Computed values

## α-Cr2O3, -1% isotropic strain within the (10-10) plane
r2SCAN results
computed Eg: 2.49 eV
measured: unstrained Cr2O3 (R-3c): band gap = 3.3 eV (crystalline)